rhombohedral CdPb3Te4 in R-3m, -1.2% biaxial strain in the (0001) plane; HSE06; calculated smallest direct gap: 1.224 eV; hole mass (harmonic mean over directions): 0.240 m_e; energy relative to the unstrained cell: 2.015 meV/atom; mean in-plane stress, positive in tension: -0.814 GPa